First-principles data

We ran DFT (r2SCAN) on Rb2BaTa2O7 (I4/mmm) and found that its ε$_∞$ is 3.97, its frequency of the softest optical mode at the Brillouin-zone center is 60 1/cm, its maximum zone-center phonon frequency with LO-TO splitting is 814 1/cm, its lowest polar phonon frequency is 87 1/cm and its birefringence in the static limit is 4.86.
When Mo$_2$O$_6$·H$_2$O (#36) is calculated with DFT (r2SCAN), the ε$_∞$ is 4.54.